## zirconium hafnium nitride (ZrHf3N4) (R-3m, #166), fixed ZrTi3N4 cell
PBE results
average distance from each atom to its closest neighbor: 2.162 Å
mean Hf-site bond distance (CN = 6): 2.162 Å